TeO$_{3}$ (P6$_{3}$22)
functional: DFT-HSE06
electron Fermi-surface complexity factor calculated with the HSE06 hybrid functional: 1
HSE06 electron effective mass along the lightest direction: 0.24 m_0
largest principal electron effective mass (HSE06): 0.27 m_0
assured Fermi surface complexity factor for electrons from HSE06: 1
assured m*$_{DOS}$,e (HSE06): 0.26 m_0

InSbO$_{4}$ (I4$_{1}$md)
functional: DFT-HSE06
electron Fermi-surface complexity factor calculated with the HSE06 hybrid functional: 1
HSE06 electron effective mass along the lightest direction: 0.23 m_0
largest principal electron effective mass (HSE06): 0.27 m_0
assured Fermi surface complexity factor for electrons from HSE06: 1
assured m*$_{DOS}$,e (HSE06): 0.25 m_0
minimum direct CB1–CB2 splitting near the CBM (HSE06, up to 5 eV): 4.33 eV